DFT results

* CuSn4 (Ccce): GGA-PBEsol DOS within ~0.2 eV of E_F 0.456 states/eV per atom